DFT results

Task: estimate the r²SCAN result for tetragonal OsFeMn2Si8 in I4/mmm (remark: doubtful: the cell and its end members may not have kept one structure).
Answer: energy of mixing ΔE_mix (reference states: MnFeSi4 and MnOsSi4, both in space group P4/mmm) 11.71 meV per atom